{"compound": "RbSbS2", "space_group": "P-1", "system": "v_Rb, site 2i at 0.21 0.89 0.08, in the growth that favours it most", "method": "r2SCAN+rVV10 with HSE06 band edges", "formation energy ΔEf with the Fermi level at the center of the bandgap [eV]": 0.31}
{"compound": "Ga3AlSb4", "space_group": "P-43m", "system": "Mg_Al, in the growth that favours it most", "method": "r2SCAN+rVV10 with HSE06 band edges", "formation energy ΔEf with the Fermi level at the center of the bandgap [eV]": 0.32}